Computed values

| Compound | Space group | Functional | Formation energy [eV per atom] |
|---|---|---|---|
| K2CdZnF6 | Fm-3m | r²SCAN | -2.77 |